First-principles data

We ran AM05 on GaAlPt₄Sc₆ [C2/m] (remark: doubtful: it includes the strain energy of another functional's geometry) and found that its excess enthalpy over a mechanical mixture of Immm Sc₃Pt₂Al and Immm Sc₃Pt₂Ga is 0.932 meV/atom.